First-principles data

crystal & space group & case & functional & remark & result \\
\hline
bare Rh(111) & - & band of the N-H stretch of NH bonded to N and two Rh (one mode per cell) at the reacting site after the step N2H4 → NHNH2* + H* (N2H4 dissociates at a bond to H), 1.0 nm² cell & r2SCAN+rVV10 & not checked against measurements; the product may have lower forms & infrared intensity (per cell, field normal to the surface) 4.1 km/mol \\
Pb$_2$ZrTiO$_6$ & R3m & chromium interstitial ($\mathrm{Cr_{i}}$) & hybrid DFT (HSE06) & a lower state may be missing; less sure for a partly filled d or f shell; a charge may not be stable; an unsure finite-size correction; the host's gap is unsure; this method missed its lab check & transition level above valence band (+5/+4) 0.02 eV; transition level below conduction band (+5/+4) 3.90 eV \\